- GaSb in F-43m, recoiling Ga atom, bonded to 4 Sb, 144-atom cell at 0 K, kicked along [-1 0.15 0.55], 46° from pointing at a bonded neighbour, on a line that passes 1.2 Å from the Sb atom 4.9 Å ahead, one trajectory after a recoil of 24.8 eV: PBEsol on r2SCAN geometries (remark: not checked against measurements; the atoms were still rearranging at a trajectory's end) stored energy E<sub>stored</sub> of the displacement damage after structural relaxation 1.22 eV
- BN, recoiling N atom, hexagonal BN structure, bonded to 3 B, 192-atom cell at 0 K, at r2SCAN+rVV10's lattice, kicked along [1 -0.55 -0.45 -0.43], 45° from pointing at a bonded neighbour, on a line that passes 0.6 Å from the N atom 5.0 Å ahead: r2SCAN molecular dynamics (remark: not checked against measurements) stored energy of the relaxed damage for a recoil energy of 24.8 eV 9.34 eV